Relaxed structures from a DFT study of atomic H adsorbed on Rh(211) precovered with 2.2 (EtCp) per nm²

They can include metastable forms and reference structures, such as a clean host or a free molecule. Learned potentials proposed many of the starting structures, and made any amorphous part.

A slab (C28H37Rh120), relaxed in rev-vdW-DF2 with the first 60 atoms held:
185
Lattice="13.4753 0 0 -2.6951 13.2031 0 0 0 27.5" pbc="T T F"
Rh 6.738 0 6
Rh -0.27 1.32 6
Rh 6.199 2.641 6
Rh -0.808 3.961 6
Rh 5.66 5.281 6
Rh -1.347 6.601 6
Rh 5.121 7.922 6
Rh -1.887 9.242 6
Rh 4.582 10.562 6
Rh -2.426 11.883 6
Rh 2.156 0.44 6.778
Rh 8.624 1.76 6.778
Rh 1.617 3.081 6.778
Rh 8.085 4.401 6.778
Rh 1.078 5.721 6.778
Rh 7.546 7.042 6.778
Rh 0.539 8.362 6.778
Rh 7.007 9.682 6.778
Rh 0 11.002 6.778
Rh 6.468 12.323 6.778
Rh 11.05 0.88 7.556
Rh 4.043 2.2 7.556
Rh 10.511 3.521 7.556
Rh 3.504 4.841 7.556
Rh 9.972 6.161 7.556
Rh 2.965 7.482 7.556
Rh 9.433 8.802 7.556
Rh 2.426 10.122 7.556
Rh 8.894 11.443 7.556
Rh 1.887 12.763 7.556
Rh 0 0 8.334
Rh 6.468 1.32 8.334
Rh -0.539 2.641 8.334
Rh 5.929 3.961 8.334
Rh -1.078 5.281 8.334
Rh 5.39 6.601 8.334
Rh -1.617 7.922 8.334
Rh 4.851 9.242 8.334
Rh -2.156 10.562 8.334
Rh 4.312 11.883 8.334
Rh 8.894 0.44 9.112
Rh 1.887 1.76 9.112
Rh 8.355 3.081 9.112
Rh 1.347 4.401 9.112
Rh 7.816 5.721 9.112
Rh 0.808 7.042 9.112
Rh 7.277 8.362 9.112
Rh 0.27 9.682 9.112
Rh 6.738 11.002 9.112
Rh -0.269 12.323 9.112
Rh 4.312 0.88 9.89
Rh 10.78 2.2 9.89
Rh 3.773 3.521 9.89
Rh 10.241 4.841 9.89
Rh 3.234 6.161 9.89
Rh 9.702 7.482 9.89
Rh 2.695 8.802 9.89
Rh 9.163 10.122 9.89
Rh 2.156 11.443 9.89
Rh 8.624 12.763 9.89
Rh 13.189 1.322 10.662
Rh 6.185 2.639 10.658
Rh 12.655 3.959 10.661
Rh 5.65 5.276 10.657
Rh 12.112 6.599 10.67
Rh 5.104 7.925 10.664
Rh 11.575 9.238 10.659
Rh 4.571 10.559 10.662
Rh 11.04 11.877 10.655
Rh 4.027 13.199 10.666
Rh 2.133 0.436 11.397
Rh 8.603 1.756 11.42
Rh 1.599 3.098 11.419
Rh 8.072 4.387 11.418
Rh 1.064 5.712 11.423
Rh 7.522 7.039 11.405
Rh 0.524 8.359 11.415
Rh 6.992 9.698 11.427
Rh -0.013 10.985 11.409
Rh 6.454 12.313 11.424
Rh 11.047 0.887 12.213
Rh 4.039 2.211 12.197
Rh 10.512 3.517 12.192
Rh 3.501 4.842 12.184
Rh 9.977 6.149 12.204
Rh 2.961 7.491 12.217
Rh 9.429 8.814 12.205
Rh 2.427 10.119 12.194
Rh 8.894 11.446 12.182
Rh 1.894 12.751 12.2
Rh 6.461 1.326 13.03
Rh 12.927 2.642 13.024
Rh 5.914 3.964 13.027
Rh 12.391 5.271 13.027
Rh 5.366 6.597 13.014
Rh 11.855 7.928 13.037
Rh 4.84 9.248 13.023
Rh 11.31 10.57 13.032
Rh 4.306 11.874 13.027
Rh 10.771 13.2 13.017
Rh 8.862 0.432 13.664
Rh 1.862 1.726 13.667
Rh 7.764 5.713 13.691
Rh 0.776 7.034 13.664
Rh 7.229 8.347 13.687
Rh -0.303 12.341 13.674
Rh 8.284 3.083 13.813
Rh 0.197 9.687 13.811
Rh 1.294 4.378 13.884
Rh 6.69 10.988 13.891
Rh 4.268 0.872 14.403
Rh 3.233 6.144 14.442
Rh 9.698 7.48 14.415
Rh 8.632 12.758 14.435
Rh 10.697 2.192 14.48
Rh 3.724 3.475 14.488
Rh 10.175 4.83 14.481
Rh 2.61 8.796 14.485
Rh 9.13 10.097 14.482
Rh 2.079 11.446 14.48
H 7.915 7.117 14.883
C 8.373 3.173 15.962
C 1.239 3.635 15.963
C 1.224 5.068 16.006
C 0.28 9.771 15.958
C 6.68 10.259 15.983
C 6.624 11.691 16.013
H 0.36 2.996 16.065
H 5.981 5.508 16.1
H 0.325 5.673 16.125
H 5.821 9.596 16.096
H -2.12 12.309 16.073
H 5.708 12.27 16.132
C 9.406 2.154 16.24
H 7.327 2.992 16.235
C 1.327 8.768 16.246
H -0.765 9.576 16.229
H 5.723 0.45 16.321
C 2.606 3.195 16.309
C 9.016 4.472 16.271
H 11.199 6.997 16.292
C 8.061 9.862 16.328
C 0.902 11.082 16.259
C 2.574 5.551 16.352
C 7.963 12.213 16.351
H 9.14 1.137 16.519
H 1.079 7.749 16.536
H 0.309 11.955 16.533
C 10.637 2.812 16.576
C 10.393 4.264 16.621
C 3.415 4.361 16.556
H 8.439 5.352 16.552
C 2.547 9.447 16.577
C 2.282 10.896 16.617
C 8.838 11.052 16.557
H 2.805 2.211 16.743
H 8.291 8.891 16.772
H 2.71 6.434 16.987
H 8.081 13.106 16.974
H 11.477 2.351 17.102
C 5.602 5.546 17.135
H 3.395 9.002 17.104
C -2.488 12.319 17.113
H 10.663 10.176 17.241
H 13.137 0.063 17.254
H 5.191 3.419 17.281
H 12.305 4.93 17.287
H 5.092 6.515 17.258
C 11.001 6.663 17.334
H 4.181 11.6 17.28
C 5.533 0.097 17.357
C 4.657 4.376 17.407
C 10.093 11.109 17.385
C 11.246 5.163 17.477
C 3.117 11.805 17.48
H 4.488 0.336 17.613
H 9.963 6.93 17.586
H 6.455 5.525 17.83
H -1.626 12.325 17.799
H 6.181 0.678 18.032
H 11.663 7.238 18.001
H 4.332 4.41 18.467
H 11.069 4.871 18.533
H 9.786 11.119 18.45
H 2.954 11.495 18.532

A slab (C28H37Rh120), relaxed in rev-vdW-DF2 with the first 60 atoms held:
185
Lattice="13.4753 0 0 -2.6951 13.2031 0 0 0 27.5" pbc="T T F"
Rh 6.738 0 6
Rh -0.27 1.32 6
Rh 6.199 2.641 6
Rh -0.808 3.961 6
Rh 5.66 5.281 6
Rh -1.347 6.601 6
Rh 5.121 7.922 6
Rh -1.887 9.242 6
Rh 4.582 10.562 6
Rh -2.426 11.883 6
Rh 2.156 0.44 6.778
Rh 8.624 1.76 6.778
Rh 1.617 3.081 6.778
Rh 8.085 4.401 6.778
Rh 1.078 5.721 6.778
Rh 7.546 7.042 6.778
Rh 0.539 8.362 6.778
Rh 7.007 9.682 6.778
Rh 0 11.002 6.778
Rh 6.468 12.323 6.778
Rh 11.05 0.88 7.556
Rh 4.043 2.2 7.556
Rh 10.511 3.521 7.556
Rh 3.504 4.841 7.556
Rh 9.972 6.161 7.556
Rh 2.965 7.482 7.556
Rh 9.433 8.802 7.556
Rh 2.426 10.122 7.556
Rh 8.894 11.443 7.556
Rh 1.887 12.763 7.556
Rh 0 0 8.334
Rh 6.468 1.32 8.334
Rh -0.539 2.641 8.334
Rh 5.929 3.961 8.334
Rh -1.078 5.281 8.334
Rh 5.39 6.601 8.334
Rh -1.617 7.922 8.334
Rh 4.851 9.242 8.334
Rh -2.156 10.562 8.334
Rh 4.312 11.883 8.334
Rh 8.894 0.44 9.112
Rh 1.887 1.76 9.112
Rh 8.355 3.081 9.112
Rh 1.347 4.401 9.112
Rh 7.816 5.721 9.112
Rh 0.808 7.042 9.112
Rh 7.277 8.362 9.112
Rh 0.27 9.682 9.112
Rh 6.738 11.002 9.112
Rh -0.269 12.323 9.112
Rh 4.312 0.88 9.89
Rh 10.78 2.2 9.89
Rh 3.773 3.521 9.89
Rh 10.241 4.841 9.89
Rh 3.234 6.161 9.89
Rh 9.702 7.482 9.89
Rh 2.695 8.802 9.89
Rh 9.163 10.122 9.89
Rh 2.156 11.443 9.89
Rh 8.624 12.763 9.89
Rh 13.197 1.312 10.656
Rh 6.184 2.638 10.665
Rh 12.649 3.959 10.66
Rh 5.647 5.28 10.656
Rh 12.115 6.599 10.66
Rh 5.104 7.917 10.662
Rh 11.574 9.239 10.667
Rh 4.559 10.566 10.667
Rh 11.035 11.879 10.658
Rh 4.029 13.201 10.659
Rh 2.145 0.419 11.412
Rh 8.61 1.75 11.423
Rh 1.594 3.074 11.394
Rh 8.063 4.398 11.421
Rh 1.06 5.736 11.411
Rh 7.534 7.027 11.408
Rh 0.528 8.361 11.419
Rh 6.975 9.677 11.404
Rh -0.019 10.998 11.427
Rh 6.451 12.34 11.419
Rh 11.049 0.882 12.181
Rh 4.048 2.191 12.191
Rh 10.505 3.526 12.211
Rh 3.505 4.852 12.194
Rh 9.973 6.157 12.188
Rh 2.962 7.492 12.195
Rh 9.438 8.794 12.196
Rh 2.423 10.132 12.235
Rh 8.888 11.455 12.198
Rh 1.889 12.76 12.195
Rh 13.47 0.005 13.032
Rh 6.466 1.314 13.023
Rh 12.928 2.633 13.016
Rh 5.925 3.971 13.032
Rh 12.383 5.268 13.025
Rh 5.389 6.609 13.025
Rh -1.615 7.908 13.026
Rh 11.313 10.57 13.031
Rh 4.308 11.897 13.021
Rh 4.836 9.247 13.062
Rh 1.853 1.774 13.673
Rh 8.327 3.077 13.667
Rh 1.323 4.359 13.667
Rh 7.252 8.379 13.675
Rh 0.228 9.68 13.671
Rh 6.724 10.979 13.672
Rh 7.748 5.725 13.828
Rh 0.755 6.967 13.801
Rh -0.336 12.329 13.839
Rh 8.849 0.425 13.887
Rh 10.794 2.189 14.436
Rh 3.73 3.514 14.395
Rh 9.127 10.117 14.403
Rh 4.249 0.901 14.469
Rh 10.169 4.84 14.476
Rh 3.187 6.11 14.476
Rh 9.632 7.488 14.463
Rh 2.595 8.759 14.517
Rh 2.079 11.452 14.493
Rh 8.586 12.723 14.485
H 4.276 9.323 14.696
C 0.811 6.649 15.927
C 8.794 1.127 16.01
C 7.882 5.822 15.981
C -0.196 12.46 15.991
C 6.112 12.898 15.97
H 0.062 1.603 16.089
H 7.897 1.735 16.128
H -0.184 6.248 16.144
H 5.233 12.261 16.078
C 1.135 8.056 16.162
C 3.099 0.585 16.266
H 5.237 3.186 16.289
C 8.944 4.835 16.263
H 6.845 5.617 16.268
C 2.036 5.89 16.275
C 8.489 7.143 16.266
H 0.348 8.783 16.343
C 0.879 11.487 16.288
H -1.232 12.251 16.284
C 7.48 12.456 16.312
C 10.145 1.609 16.351
H 10.283 9.813 16.367
H 2.494 1.452 16.531
H 7.886 8.012 16.537
C 4.49 0.433 16.606
C 10.987 0.42 16.552
H 8.71 3.82 16.579
H 2.005 4.849 16.605
C 10.163 5.534 16.56
C 3.081 6.819 16.613
C 9.882 6.98 16.59
C 2.508 8.175 16.574
C 2.09 12.197 16.575
H 0.664 10.488 16.653
H 7.681 11.474 16.747
H 10.287 2.493 16.983
H 4.726 5.529 17.049
H 11.786 7.871 16.952
C -0.31 1.622 17.128
H 11.031 5.103 17.067
H 5.118 7.252 17.065
H 2.958 11.775 17.086
H 2.914 8.995 17.171
H 6.38 1.15 17.28
H 12.646 2.584 17.267
C 5.031 2.845 17.326
H 10.085 12.692 17.25
C 12.236 0.438 17.392
C 4.349 6.515 17.357
C 10.764 7.929 17.362
C 10.308 9.385 17.397
C 5.313 1.354 17.466
H 3.982 3.084 17.564
H 0.548 1.602 17.817
H 9.305 9.491 17.837
H 5.667 3.433 18.006
H 11.004 10.002 17.985
H 10.836 7.55 18.401
H 11.921 0.456 18.455
H 5.139 1.054 18.52
C 4.151 6.54 18.881
H 3.413 5.785 19.192
H 3.79 7.522 19.22
H 5.098 6.327 19.4

A slab (C28H37Rh120), relaxed in rev-vdW-DF2 with the first 60 atoms held:
185
Lattice="13.4753 0 0 -2.6951 13.2031 0 0 0 27.5" pbc="T T F"
Rh 6.738 0 6
Rh -0.27 1.32 6
Rh 6.199 2.641 6
Rh -0.808 3.961 6
Rh 5.66 5.281 6
Rh -1.347 6.601 6
Rh 5.121 7.922 6
Rh -1.887 9.242 6
Rh 4.582 10.562 6
Rh -2.426 11.883 6
Rh 2.156 0.44 6.778
Rh 8.624 1.76 6.778
Rh 1.617 3.081 6.778
Rh 8.085 4.401 6.778
Rh 1.078 5.721 6.778
Rh 7.546 7.042 6.778
Rh 0.539 8.362 6.778
Rh 7.007 9.682 6.778
Rh 0 11.002 6.778
Rh 6.468 12.323 6.778
Rh 11.05 0.88 7.556
Rh 4.043 2.2 7.556
Rh 10.511 3.521 7.556
Rh 3.504 4.841 7.556
Rh 9.972 6.161 7.556
Rh 2.965 7.482 7.556
Rh 9.433 8.802 7.556
Rh 2.426 10.122 7.556
Rh 8.894 11.443 7.556
Rh 1.887 12.763 7.556
Rh 0 0 8.334
Rh 6.468 1.32 8.334
Rh -0.539 2.641 8.334
Rh 5.929 3.961 8.334
Rh -1.078 5.281 8.334
Rh 5.39 6.601 8.334
Rh -1.617 7.922 8.334
Rh 4.851 9.242 8.334
Rh -2.156 10.562 8.334
Rh 4.312 11.883 8.334
Rh 8.894 0.44 9.112
Rh 1.887 1.76 9.112
Rh 8.355 3.081 9.112
Rh 1.347 4.401 9.112
Rh 7.816 5.721 9.112
Rh 0.808 7.042 9.112
Rh 7.277 8.362 9.112
Rh 0.27 9.682 9.112
Rh 6.738 11.002 9.112
Rh -0.269 12.323 9.112
Rh 4.312 0.88 9.89
Rh 10.78 2.2 9.89
Rh 3.773 3.521 9.89
Rh 10.241 4.841 9.89
Rh 3.234 6.161 9.89
Rh 9.702 7.482 9.89
Rh 2.695 8.802 9.89
Rh 9.163 10.122 9.89
Rh 2.156 11.443 9.89
Rh 8.624 12.763 9.89
Rh 6.72 0.002 10.663
Rh 13.191 1.317 10.658
Rh 6.186 2.639 10.662
Rh 12.655 3.957 10.656
Rh 5.644 5.277 10.668
Rh 12.11 6.604 10.658
Rh 5.107 7.918 10.658
Rh 11.576 9.239 10.661
Rh 4.572 10.557 10.654
Rh 11.032 11.878 10.667
Rh 2.134 0.435 11.42
Rh 8.605 1.781 11.423
Rh 1.602 3.063 11.409
Rh 8.072 4.393 11.427
Rh 1.056 5.718 11.398
Rh 7.527 7.036 11.422
Rh 0.523 8.381 11.417
Rh 6.994 9.662 11.412
Rh -0.014 10.993 11.425
Rh 6.444 12.319 11.397
Rh 11.045 0.892 12.195
Rh 4.043 2.199 12.193
Rh 10.511 3.527 12.186
Rh 3.51 4.83 12.199
Rh 9.969 6.172 12.218
Rh 2.963 7.493 12.198
Rh 9.435 8.795 12.198
Rh 2.427 10.126 12.183
Rh 8.898 11.431 12.198
Rh 1.883 12.773 12.218
Rh 13.467 0.006 13.029
Rh 6.452 1.319 13.023
Rh 12.921 2.649 13.032
Rh 5.924 3.953 13.03
Rh -1.079 5.282 13.009
Rh 5.389 6.607 13.035
Rh -1.613 7.929 13.008
Rh 4.836 9.251 13.027
Rh 11.31 10.551 13.028
Rh 4.3 11.88 13.018
Rh 8.863 0.406 13.665
Rh 1.313 4.42 13.673
Rh 7.79 5.715 13.674
Rh 0.788 7.01 13.667
Rh 6.698 11.021 13.671
Rh -0.302 12.315 13.666
Rh 1.812 1.763 13.806
Rh 7.211 8.357 13.809
Rh 8.294 3.06 13.894
Rh 0.221 9.662 13.886
Rh 3.195 6.154 14.403
Rh 2.157 11.431 14.441
Rh 8.579 12.756 14.401
Rh 4.223 0.878 14.487
Rh 10.724 2.147 14.476
Rh 3.687 3.525 14.48
Rh 10.263 4.814 14.457
Rh 9.655 7.5 14.526
Rh 2.652 8.759 14.484
Rh 9.074 10.135 14.476
H 10.822 6.336 15.125
C 1.878 1.842 15.949
C 8.255 2.317 15.971
C 8.263 3.749 16.028
C 7.266 8.455 15.952
C 0.18 8.912 15.968
C 0.137 10.343 16.006
H 7.367 1.691 16.079
H -0.688 8.257 16.071
H -0.774 10.93 16.126
H 4.846 10.958 16.104
C 2.937 0.855 16.244
H 0.836 1.634 16.216
C 2.478 3.162 16.25
H 7.372 4.363 16.161
H 6.224 8.238 16.215
C 7.85 9.787 16.235
C 9.619 1.853 16.302
H 4.499 5.781 16.346
C 8.335 7.487 16.27
C 1.555 8.497 16.313
C 1.479 10.853 16.348
C 9.621 4.21 16.374
H 9.788 12.445 16.351
C 10.451 3.005 16.54
H 1.867 4.028 16.514
H 7.231 10.652 16.476
H 0.004 13.038 16.541
C 4.146 1.552 16.577
C 3.861 2.998 16.615
H 8.118 6.463 16.571
C 9.529 8.206 16.612
C 9.228 9.646 16.622
C 2.344 9.681 16.551
H 9.809 0.86 16.717
H 1.772 7.523 16.757
H 12.381 3.82 16.972
H 9.765 5.068 17.04
H 1.601 11.739 16.98
H 4.998 1.12 17.109
H 12.278 2.062 17.122
C 4.483 10.943 17.146
H 5.75 3.76 17.241
H 10.372 7.791 17.168
H 4.165 8.797 17.236
C 11.734 2.999 17.325
H 11.095 10.463 17.256
H 3.938 11.885 17.314
C 4.349 5.406 17.383
C 3.592 9.726 17.391
C 9.644 12.066 17.389
C 4.685 3.921 17.474
C 10.024 10.593 17.482
H 3.304 5.604 17.671
H 8.593 12.235 17.673
H 5.348 10.932 17.828
H 4.996 6.001 18.046
H 10.272 12.682 18.052
H 4.561 3.589 18.525
H 3.276 9.717 18.455
H 9.905 10.259 18.534
C 11.488 3.132 18.836
H 10.97 4.074 19.074
H 10.865 2.304 19.207
H 12.438 3.119 19.39

A slab (C28H36Rh120), relaxed in rev-vdW-DF2 with the first 60 atoms held:
184
Lattice="13.4753 0 0 -2.6951 13.2031 0 0 0 27.5" pbc="T T F"
Rh 6.738 0 6
Rh -0.27 1.32 6
Rh 6.199 2.641 6
Rh -0.808 3.961 6
Rh 5.66 5.281 6
Rh -1.347 6.601 6
Rh 5.121 7.922 6
Rh -1.887 9.242 6
Rh 4.582 10.562 6
Rh -2.426 11.883 6
Rh 2.156 0.44 6.778
Rh 8.624 1.76 6.778
Rh 1.617 3.081 6.778
Rh 8.085 4.401 6.778
Rh 1.078 5.721 6.778
Rh 7.546 7.042 6.778
Rh 0.539 8.362 6.778
Rh 7.007 9.682 6.778
Rh 0 11.002 6.778
Rh 6.468 12.323 6.778
Rh 11.05 0.88 7.556
Rh 4.043 2.2 7.556
Rh 10.511 3.521 7.556
Rh 3.504 4.841 7.556
Rh 9.972 6.161 7.556
Rh 2.965 7.482 7.556
Rh 9.433 8.802 7.556
Rh 2.426 10.122 7.556
Rh 8.894 11.443 7.556
Rh 1.887 12.763 7.556
Rh 0 0 8.334
Rh 6.468 1.32 8.334
Rh -0.539 2.641 8.334
Rh 5.929 3.961 8.334
Rh -1.078 5.281 8.334
Rh 5.39 6.601 8.334
Rh -1.617 7.922 8.334
Rh 4.851 9.242 8.334
Rh -2.156 10.562 8.334
Rh 4.312 11.883 8.334
Rh 8.894 0.44 9.112
Rh 1.887 1.76 9.112
Rh 8.355 3.081 9.112
Rh 1.347 4.401 9.112
Rh 7.816 5.721 9.112
Rh 0.808 7.042 9.112
Rh 7.277 8.362 9.112
Rh 0.27 9.682 9.112
Rh 6.738 11.002 9.112
Rh -0.269 12.323 9.112
Rh 4.312 0.88 9.89
Rh 10.78 2.2 9.89
Rh 3.773 3.521 9.89
Rh 10.241 4.841 9.89
Rh 3.234 6.161 9.89
Rh 9.702 7.482 9.89
Rh 2.695 8.802 9.89
Rh 9.163 10.122 9.89
Rh 2.156 11.443 9.89
Rh 8.624 12.763 9.89
Rh 6.72 0.003 10.664
Rh 13.191 1.318 10.658
Rh 6.186 2.638 10.662
Rh 12.656 3.956 10.656
Rh 5.643 5.277 10.668
Rh 12.111 6.604 10.664
Rh 5.106 7.918 10.658
Rh 11.577 9.24 10.661
Rh 4.571 10.557 10.656
Rh 11.034 11.879 10.666
Rh 2.135 0.436 11.42
Rh 8.606 1.779 11.422
Rh 1.603 3.064 11.409
Rh 8.07 4.391 11.426
Rh 1.054 5.717 11.399
Rh 7.525 7.037 11.421
Rh 0.522 8.38 11.42
Rh 6.994 9.664 11.41
Rh -0.014 10.993 11.424
Rh 6.444 12.319 11.398
Rh 11.047 0.889 12.195
Rh 4.044 2.198 12.194
Rh 10.509 3.523 12.181
Rh 3.509 4.83 12.199
Rh 9.969 6.172 12.214
Rh 2.962 7.494 12.199
Rh 9.434 8.799 12.192
Rh 2.425 10.126 12.183
Rh 8.899 11.43 12.198
Rh 1.884 12.773 12.218
Rh 13.468 0.006 13.031
Rh 6.459 1.323 13.028
Rh 12.924 2.649 13.03
Rh 5.922 3.95 13.03
Rh 12.386 5.281 13.022
Rh 5.385 6.606 13.032
Rh 11.85 7.925 13.024
Rh 4.841 9.249 13.031
Rh 11.313 10.553 13.027
Rh 4.301 11.88 13.018
Rh 8.868 0.405 13.668
Rh 1.309 4.42 13.674
Rh 7.788 5.712 13.668
Rh 0.783 7.009 13.669
Rh 6.702 11.019 13.674
Rh -0.299 12.315 13.666
Rh 1.813 1.763 13.808
Rh 7.207 8.364 13.814
Rh 8.304 3.058 13.897
Rh 0.22 9.661 13.886
Rh 10.253 4.824 14.433
Rh 3.19 6.154 14.403
Rh 2.161 11.43 14.439
Rh 8.58 12.752 14.401
Rh 4.226 0.878 14.486
Rh 10.732 2.151 14.479
Rh 3.687 3.525 14.481
Rh 9.622 7.477 14.483
Rh 2.652 8.758 14.483
Rh 9.085 10.126 14.479
C 1.884 1.842 15.953
C 8.269 2.328 15.985
C 8.275 3.76 16.028
C 7.296 8.441 15.96
C 0.181 8.923 15.971
C 0.15 10.355 16.008
H 7.382 1.702 16.098
H -0.69 8.275 16.076
H 4.882 10.904 16.092
H -0.756 10.95 16.127
C 2.943 0.853 16.245
H 0.842 1.634 16.221
H 7.384 4.375 16.159
C 8.353 7.449 16.249
H 6.254 8.239 16.235
C 9.633 1.868 16.315
C 2.486 3.161 16.253
H 4.526 5.775 16.337
C 1.554 8.499 16.314
C 7.907 9.758 16.258
C 1.496 10.854 16.35
H 9.974 12.358 16.333
C 9.637 4.225 16.352
C 10.467 3.021 16.537
H 1.876 4.027 16.52
H 8.116 6.429 16.547
H 7.306 10.627 16.528
H 0.011 13.036 16.542
C 4.153 1.55 16.577
C 3.869 2.995 16.615
C 9.567 8.14 16.576
C 9.289 9.586 16.615
C 2.352 9.676 16.552
H 9.826 0.878 16.736
H 1.765 7.521 16.755
H 12.407 3.828 16.941
H 9.801 5.108 16.981
H 1.625 11.74 16.981
H 5.006 1.117 17.107
H 12.285 2.076 17.137
H 10.421 7.703 17.1
C 4.513 10.91 17.131
H 5.763 3.748 17.239
H 4.16 8.77 17.243
C 11.753 3.024 17.318
H 11.18 10.324 17.27
H 3.98 11.862 17.28
C 4.371 5.404 17.375
C 3.602 9.71 17.39
C 9.802 11.995 17.37
C 4.699 3.917 17.47
C 10.113 10.505 17.479
H 8.756 12.212 17.639
H 3.328 5.61 17.66
H 5.373 10.897 17.818
H 5.022 5.997 18.037
H 10.447 12.585 18.04
H 4.572 3.59 18.522
H 3.287 9.717 18.454
H 9.964 10.185 18.53
C 11.512 3.199 18.825
H 11.007 4.153 19.04
H 10.881 2.388 19.219
H 12.465 3.188 19.376
